First-principles data

crystal, symmetry, system, theory, remark, result
ScCuGe (scandium copper germanide), P-62m, "indium incorporated on the germanium sublattice (next to 6 Cu and 3 Sc), dopant: In, 16.7%", HISS, -, mean density of states in a window of roughly ±0.4 eV centred on EF 0.185 states/eV per atom
intermetallic Sc4Ag2InAl, R-3m, -, DFT-PBEsol, -, stiffness matrix element C33 161.4 GPa; stiffness matrix element C44 30.56 GPa; ν_VRH 0.320; longitudinal sound speed in the polycrystalline material 4.864 km/s; shear sound speed (polycrystalline) 2.505 km/s; Debye characteristic temperature from elastic data 307.4 K
ZrGaSe (zirconium gallium selenide), P4/nmm, "(100) facet, film thickness 7.3 Å", MACE-MPA-0 (machine-learned potential), -, surface energy γ 1.0 J/m2
molybdenum hemicarbide (Mo2C), Pnnm, -, DFT-HSE06, -, mean density of states in a window of roughly ±0.2 eV centred on EF 0.457 states/eV per atom
VNi2PO7, Cm, "neutral vanadium-on-nickel antisite defect, 33-atom supercell", HISS, -, calculated largest gap near EF 3.295 eV; calculated energy gap between occupied and unoccupied states 3.295 eV; net spin magnetization integrated over the cell 13 μ_B; highest spin moment of any atom 1.795 μ_B
tin monoarsenide (SnAs), I4mm, -, DFT-HSE06, -, mean density of states in a window of roughly ±0.4 eV centred on EF 0.239 states/eV per atom
intermetallic Ti2MoAl3, Cmmm, "(100) facet, film thickness 8.1 Å", DFT-r2SCAN, -, surface energy γ 1.8 J/m2
Zr5Pb3P (zirconium lead phosphide), P63/mcm, "neutral phosphorus vacancy, 36-atom supercell", DFT-PBEsol, -, mean density of states in a window of roughly ±0.4 eV centred on EF 0.592 states/eV per atom
intermetallic Ti2W10AlCu3, Fmm2, -, DFT-PBEsol, -, longitudinal sound speed in the polycrystalline material 5.023 km/s; shear sound speed (polycrystalline) 2.560 km/s; Debye characteristic temperature from elastic data 347.8 K
Sc4Fe2SiGe3, Cm, -, HISS, doubtful: it includes the strain energy of another functional's geometry, energy relative to the composition-weighted average of FeSc2Si2 and FeSc2Ge2 in their Immm forms -55.16 meV per atom
Hf3Zr3Ga2O2 (hafnium zirconium gallium oxide), Cm, -, DFT-HSE06, -, mean density of states in a window of roughly ±0.4 eV centred on EF 0.403 states/eV per atom; energy relative to the composition-weighted average of Zr3GaO and Hf3GaO in their Cmcm forms 2.184 meV per atom
CoPdO2 delafossite, -, "titanium incorporated on the cobalt sublattice, on 1 of 7 sublattice sites", DFT (LDA), doubtful: it includes the strain energy of another functional's geometry, substitution energy E_sub -4.7 eV
CaAuZn2Ge (calcium gold zinc germanide), I4mm, "neutral calcium-on-gold antisite defect, 25-atom supercell", WC, -, mean density of states in a window of roughly ±0.4 eV centred on EF 0.328 states/eV per atom
Ga2HgSe3Te, P1, -, DFT (LDA), -, calculated largest gap near EF 0.682 eV; calculated energy gap between occupied and unoccupied states 0.682 eV
CdKSbCl6, P312, "neutral potassium self-interstitial, 27-atom supercell", DFT-r2SCAN, doubtful: two programs disagree under PBEsol, net spin magnetization integrated over the cell 1 μ_B; highest spin moment of any atom 0.481 μ_B
SnTl2F2Br4, C2/m, -, r²SCANh, -, calculated band-gap energy 3.3 eV
intermetallic HfZr3Ni6, Cm, -, N12, -, mean density of states in a window of roughly ±0.4 eV centred on EF 0.989 states/eV per atom; energy relative to the composition-weighted average of Zr2Ni3 and Hf2Ni3 in their Cmce forms 0.196 meV per atom
VHf3S4Se4, Pm, "phosphorus incorporated on the selenium sublattice (site 3 of 4), dopant: P, 25%", BEEF-vdW, -, mean density of states in a window of roughly ±0.4 eV centred on EF 0.274 states/eV per atom; spin polarisation near the Fermi level 14.92 %; net spin magnetization integrated over the cell 0.114 μ_B; highest spin moment of any atom 0.182 μ_B
Cs2SiH6, Fm-3m, "gallium incorporated on the silicon sublattice, on 1 of 8 sublattice sites", DFT-r2SCAN, doubtful, calculated largest gap near EF 2.146 eV
intermetallic Au5Cu4, I4/mmm, "(001) facet, film thickness 5.5 Å", DFT-HSE06, "doubtful: the k-mesh, or the interpolation on it, may be too coarse", E_vac − EF 4.4 eV
Sc2GeTe, P63/mmc, "Sb substituting for Ge, 1 in 8", DFT-PBEsol, -, substitution energy E_sub -0.4 eV
intermetallic Ti4CoBi2, I4/mcm, "(101) facet, film thickness 6.5 Å", PET-OMat-S (machine-learned potential), -, surface energy γ 1.4 J/m2
Bi3PS3, P21/m, "neutral bismuth vacancy (next to 3 P and 3 S), 28-atom host supercell, chemical potentials taken from the elemental phases", r²SCAN+D4, doubtful: it includes the strain energy of another functional's geometry, defect formation enthalpy ΔHf 3.4 eV
Sn5S6Se4, -, "arsenic incorporated on the sulfur sublattice (site 2 of 3) in a sheet, on 1 of 12 sublattice sites", EV93, doubtful, net spin magnetization integrated over the cell 0.333 μ_B; highest spin moment of any atom 0.065 μ_B
Pb3O4, P42/mbc, "Nb substituting for Pb (6-fold site), 1 in 12", DFT-PBEsol, doubtful: the cell isn't fully relaxed, net spin magnetization integrated over the cell 0.475 μ_B; highest spin moment of any atom 0.081 μ_B
intermetallic Mo2Ir5Pt, Amm2, "titanium incorporated on the molybdenum sublattice (site 2 of 2), on 1 of 8 sublattice sites", DFT-PBEsol, -, mean density of states in a window of roughly ±0.4 eV centred on EF 0.671 states/eV per atom
BaAu2GaSi, P4/nmm, "(100) surface, 9.1 Å film", DFT-PBEsol, doubtful, mean density of states in a window of roughly ±0.2 eV centred on EF 0.509 states/eV per atom
SrTcO3 (strontium technetium oxide), C2/m, "(100) facet, film thickness 6.1 Å", HISS, -, electron affinity (EA) 2.1 eV
Ga2ZnS2TeSe, P1, -, PET-OMat-S (machine-learned potential), -, arithmetic mean of the Voigt and Reuss shear moduli 24.08 GPa; VRH-averaged elastic modulus E 59.61 GPa; maximum phonon frequency at Γ (simulation cell) 314.1 cm⁻¹; energy relative to the composition-weighted average of ZnGa2S2Te2 and ZnGa2S2Se2 in their P1 forms 4.198 meV per atom; ν_VRH 0.238; longitudinal sound speed in the polycrystalline material 3.940 km/s
UTi2O6, C2/m, -, DFT-r2SCAN, -, highest spin moment of any atom 1.655 μ_B
α′-InAg3, -, "arsenic incorporated on the indium sublattice, on 1 of 8 sublattice sites", r²SCAN+rVV10+SOC, doubtful: it includes the strain energy of another functional's geometry, substitution energy E_sub 0.6 eV
HfCuGe2 (hafnium copper germanide), P4/nmm, "(100) facet, film thickness 7.5 Å", r²SCAN+SOC, -, E_vac − EF 4.5 eV